DFT results

Compound & Symmetry & Method & Remark & Energy of formation [eV/atom] \\
\hline
ZrIn2Ga & I4/mmm & OFR2 & - & -0.38 \\
Ga4AlBAs4Sb2 & Cm & WC & doubtful: it includes the strain energy of another functional's geometry & -0.14 \\
Mn3Pt2Fe3 & R-3m & DFT (PBEsol) & not the ground state & 0.04 \\
Mn2Rh5Cu & I4/mmm & DFT (PBEsol) & not the ground state & -0.05 \\
antiperovskite Ti3InN & - & rSCAN & doubtful: it includes the strain energy of another functional's geometry & -0.98 \\
TaTiVMo5 & I4mm & DFT-LDA & doubtful: it includes the strain energy of another functional's geometry & -0.11 \\
Ti6CuP2 & P-62m & PET-MAD-S 1.6 (machine-learned potential) & - & -0.77 \\
Pb2Cd6Se7S & Cm & DFT (PBEsol) & - & -0.48 \\
PbSnZnSe3 & I4mm & r2SCAN meta-GGA & - & -0.49 \\
Sn3SeTe2 & I4/mmm & DFT-LDA & doubtful: it includes the strain energy of another functional's geometry & -0.29 \\
Cu6MgGe & P4/mmm & r2SCAN meta-GGA & - & 0.00 \\
RhCu5 & C2/m & DFT (PBEsol) & - & 0.03 \\